First-principles data

| formula | symmetry | theory | B_0 [GPa] |
|---|---|---|---|
| Cu3GaAl2O6 | P-3m1 | DFT (r2SCAN) | 184 |